DFT results

orthorhombic AuAlO2 (gold aluminum oxide) in No. 33 | r2SCAN+rVV10 | density 7.84 g/cm³ | energy above competing phases 267 meV/atom | cohesive energy 5.19 eV/atom
monoclinic Ca2Nb2O7 (calcium niobium oxide) in No. 9 | DFT-r2SCAN | shear modulus 74 GPa | Young's modulus 190 GPa
RuOsAl6 in Cmmm, carriers: electrons, per-atom: 0.05 | DFT-r2SCAN | superconducting temperature with 0.05 electrons per atom in r2SCAN 12.1 K | superconducting temperature by anisotropic theory with 0.05 electrons per atom in r2SCAN 12.3 K | electron-phonon coupling λ with 0.05 electrons per atom in r2SCAN 0.96 | logarithmic mean energy of the phonons that couple with 0.05 electrons per atom in r2SCAN 16.0 meV
Zr2O in Imma | DFT-r2SCAN | volume 16.1 Å³ per atom
orthorhombic LiIn3AlP3TeS in No. 44 | r2SCAN+rVV10 | bulk modulus 55 GPa
tetragonal TlAgS2 (thallium silver sulfide) in No. 122 | DFT-r2SCAN | bulk modulus 54 GPa
orthorhombic Cs2GeCl2F2 in No. 62, (011) surface plane | r2SCAN+rVV10 | surface energy 0.27 J/m²
orthorhombic Cu2ZnTi2Ta2O12 in No. 34 | r2SCAN+U | shear modulus 108 GPa | Young's modulus 280 GPa
orthorhombic GeClF in No. 62 | r2SCAN+D4 | formation energy -1.57 eV per atom
tetragonal Si2BP in No. 122 | DFT-r2SCAN | bulk modulus 126 GPa
rhombohedral NaIn2N2 (sodium indium nitride) in No. 166, (01-15) surface plane | r2SCAN+rVV10 | surface energy 0.81 J/m²
monoclinic Ti3SnO7 (titanium tin oxide) in No. 11 | DFT-r2SCAN | formation energy -2.94 eV per atom
cubic LiTl2CoF6 (lithium thallium cobalt fluoride) in No. 225 | DFT-r2SCAN | formation energy -2.32 eV per atom
tetragonal Ti4Nb3Ni intermetallic in No. 123 | DFT-r2SCAN | formation energy -0.03 eV per atom
YSe2 in P4/nmm | DFT-r2SCAN | width of the hyperbolic range of photon energy 1.73 eV | chroma C* 28 | lightness L* 63 | redness a* 17 | yellowness b* 23 | least plasma energy over polarisations 0.23 eV
triclinic Bi3Ni2MnO3(PO4)3 in No. 2, temperature: 300 | r2SCAN+U (remark: without scattering by spins) | lattice thermal conductivity in its best direction at 300 K by the Boltzmann equation in r2SCAN+U 3.43 W/(m K) | mean lattice thermal conductivity with one isotope of each element at 300 K by the Boltzmann equation in r2SCAN+U 3.00 W/(m K) | lattice thermal conductivity along a at 300 K by the Boltzmann equation in r2SCAN+U 2.82 W/(m K) | lattice thermal conductivity along b at 300 K by the Boltzmann equation in r2SCAN+U 3.04 W/(m K) | lattice thermal conductivity along c at 300 K by the Boltzmann equation in r2SCAN+U 2.98 W/(m K)